DFT results

r2SCAN run on Tl2WBr6 (space group Fm-3m) finished: E_f = -0.83 eV per atom